First-principles data

Within PBE, a (110) slab of RhPd (~8 Å thick ({100} of the parent cubic lattice), outermost Pd replaced by Ag) is found to have a density of states within about 0.2 eV of the Fermi level of 1.680 states/eV per atom.

Within PBE, the (100) surface of TiGeSb [P4/nmm] (5.5 Å film) is found to have a density of states within about 0.2 eV of the Fermi level of 0.903 states/eV per atom.

ordered WGe0.5Si1.5(110) [P4mm] (6.9 Å thick film) was studied in r2SCAN (remark: doubtful), where its density of states within about 0.2 eV of the Fermi level equals 0.590 states/eV per atom.

Within r2SCAN, the (11-20) surface of WC-type NbN [P-6m2] (7.3 Å film) is found to have a density of states within about 0.2 eV of the Fermi level of 0.507 states/eV per atom.

Within PBEsol, L11 PtPd(11-20) (6.9 Å thick film) is found to have a density of states within about 0.2 eV of the Fermi level of 1.820 states/eV per atom.

Within PBE, CsCl-type ruthenium aluminide(110) (6.3 Å thick film) is found to have a density of states within about 0.2 eV of the Fermi level of 0.946 states/eV per atom.

A (100) slab of MnO2 (manganese dioxide) (thickness of about 9 Å, with substitution of the outermost O by S) was studied in r2SCAN, where its density of states within about 0.2 eV of the Fermi level equals 0.132 states/eV per atom, its spin polarisation near the Fermi level equals 95.75 % and its largest spin moment on one atom equals 2.554 μB.

Within PBEsol, the (110) surface of B2 NiAl [Pm-3m] (16.4 Å film) is found to have a density of states within about 0.2 eV of the Fermi level of 0.495 states/eV per atom.

Si3C [R3m] was studied in LDA, where its density of states within about 0.2 eV of the Fermi level equals 0.222 states/eV per atom and its mean Fermi velocity equals 7.999 10⁵ m/s.

Within PBEsol, a (0001) slab of Cu (copper) (thickness of about 14 Å, with substitution of the outermost Cu by Ag) is found to have a density of states within about 0.2 eV of the Fermi level of 0.296 states/eV per atom.

Within PBEsol, rutile tungsten dioxide(100) (10.0 Å thick film) is found to have a density of states within about 0.2 eV of the Fermi level of 0.338 states/eV per atom.

TiMoSi2(100) [Pmn21] (5.9 Å thick film) was studied in PBEsol, where its density of states within about 0.2 eV of the Fermi level equals 0.763 states/eV per atom.

A (001) film of HfC (about 14 Å thick, with Ti for the outermost Hf) was studied in PBEsol, where its density of states within about 0.2 eV of the Fermi level equals 0.125 states/eV per atom.

Within r2SCAN, Al [Fm-3m] is found to have a density of states within about 0.2 eV of the Fermi level of 0.367 states/eV per atom.

Within PBEsol, ordered PtGe0.5Si0.5 [P4mm] is found to have a density of states within about 0.2 eV of the Fermi level of 0.160 states/eV per atom, a mean Fermi velocity of 7.896 10⁵ m/s, a shear modulus (Hill average) of 69.66 GPa, a Young's modulus (Hill average) of 185.4 GPa, an elastic constant C11 of 218.7 GPa and an elastic constant C12 of 158.7 GPa.

The (11-20) surface of MoP [P-6m2] (9.6 Å film) was studied in PBEsol, where its density of states within about 0.2 eV of the Fermi level equals 0.897 states/eV per atom.

Within PBEsol, the (100) surface of PtPdGeSi [Pmn21] (3.6 Å film) is found to have a density of states within about 0.2 eV of the Fermi level of 0.581 states/eV per atom.

Within LDA, GaAl2As3(001) [Immm] (22.4 Å thick film) is found to have a density of states within about 0.2 eV of the Fermi level of 0.476 states/eV per atom.

PtTe [R-3m] was studied in rev-vdW-DF2, where its density of states within about 0.2 eV of the Fermi level equals 0.480 states/eV per atom and its mean Fermi velocity equals 7.921 10⁵ m/s.

Within PBE, hcp scandium(0001) [P63/mmc] (10.2 Å thick film) is found to have a density of states within about 0.2 eV of the Fermi level of 2.561 states/eV per atom.

Within PBEsol, a (001) slab of TiSi (titanium monosilicide) (thickness of about 10 Å, with substitution of the outermost Si by C) is found to have a density of states within about 0.2 eV of the Fermi level of 0.724 states/eV per atom.

A (110) slab of YAuPb (thickness of about 10 Å, with substitution of the outermost Au by Ir) was studied in PBEsol, where its density of states within about 0.2 eV of the Fermi level equals 0.570 states/eV per atom.

Within PBEsol, Cu3Ti-type Cu3Sn(100) (8.5 Å thick film) (remark: doubtful) is found to have a density of states within about 0.2 eV of the Fermi level of 0.286 states/eV per atom.

La2SbBi(11-20) [R-3m] (6.9 Å thick film) was studied in PBE, where its density of states within about 0.2 eV of the Fermi level equals 0.517 states/eV per atom.